We ran vdW-DF-C09 on the gold iodide AuI in P42/ncm, #138 and found that its lowest zone-center optical phonon frequency (negative if imaginary) is 18.48 cm⁻¹.